DFT results

Within r2SCAN+rVV10 with HSE06 band edges, Tl(0001) deposited on MgCO₃(101̄4) is found to have a φBn of 2.07 eV.
Within r2SCAN+rVV10 with HSE06 band edges, Ruddlesden-Popper Ca₃Ti₂O₇(100) on tetragonal BiOI(001) is found to have a VBO (Ca₃Ti₂O₇ − BiOI) of 1.31 eV.
Within r2SCAN with HSE06 band edges, Cd3W on amorphous ZrO2 (remark: a learned potential made the glass; doubtful) is found to have a φBp of 4.031 eV.
Within r2SCAN with HSE06 band edges, Tc on amorphous HfO₂ (remark: a learned potential made the glass; doubtful) is found to have a φBp of 3.826 eV.
Within r2SCAN+rVV10 with HSE06 band edges, cubic GaP(110) on cubic ZnS(110) is found to have a VBO (GaP − ZnS) of 1.13 eV. Measurements on the interface of ZnS with GaP find a valence band offset of 0.83 eV (GaP's edge is the higher).
YIn3 on Si(001) was studied in r2SCAN with HSE06 band edges (remark: this method failed its lab check), where its φBn equals 0.22 eV and its φBp equals 0.90 eV.
TaNi₃ on a c-BN(110) substrate was studied in r2SCAN with HSE06 band edges (remark: this method failed its lab check), where its φBn equals 3.08 eV and its φBp equals 2.70 eV.
Within HSE06 + SOC, the Ga₀.₈₁₂₅In₀.₁₈₇₅N/Ga₀.₄₃₇₅Al₀.₅₆₂₅N heterojunction on a (0001) GaN substrate is found to have a CBO (Ga0.4375Al0.5625N − Ga0.8125In0.1875N) of 1.215 eV, a calculated energy gap of Ga0.8125In0.1875N of 2.385 eV and a calculated energy gap of Ga0.4375Al0.5625N of 4.217 eV.